Computed values

## otherwise chlorine-terminated Ge(001) 2x1 surface, reaction BCl3(g) → BCl2* + Cl* (dissociative adsorption) at the two atoms of one dimer (bare Ge and bare Ge), surface supercell of 2.56 nm²
r2SCAN+rVV10 results
TS distance between the B and Ge atoms that become bonded: 2.82 Å
TS distance between the Cl and Ge atoms that become bonded: 2.47 Å
TS bond length of the B–Cl bond that is cleaved: 1.88 Å
lower bound on the imaginary mode frequency at the first-order saddle point: 114 cm⁻¹

## reaction Ru(dmpd)2* → Ru(dmpd)* + dmpd* on Ru(0001) precovered with 5.0 H per nm², 1.59 nm² cell, dmpd: 2,4-dimethylpentadienyl
harmonic transition-state theory on rev-vdW-DF2 results
remark: this method missed its lab check on clean surfaces' barriers; the barrier may be far too high, as the path may not begin at the reactant's lowest pose; the search may have missed a lower arrangement of the layer; any barrier to entering the layer is left out; DFT didn't follow the whole path; the saddle is mainly another motion than the bond's breaking; may be too fast, as any rise to the separated fragments isn't counted
log10 of the reactive uptake coefficient at 300 °C, excluding site blocking by the layer: -0.2

## Pd-doped Σ11 (113)[1-10] symmetric tilt grain boundary in fcc Rh, A = 0.84 nm² per solute
RPBE results
remark: the same calculation in r2SCAN missed its lab check
E_seg,min (from a bulk Rh substitutional site, negative if bound): -0.16 eV

## Si, bismuth on a lattice site adjacent to bismuth on a lattice site, N↑ − N↓ equivalent to 1 μB at q = +1 and 0 μB at q = 0
HISS results
remark: one charge is never the lowest (negative U); it has rearranged away from the named sites; the pair isn't bound at some charges; from an extrapolated curve; such values missed their lab check
lattice relaxation energy in charge state 0, starting from the relaxed structure of charge state +1: 0.36 eV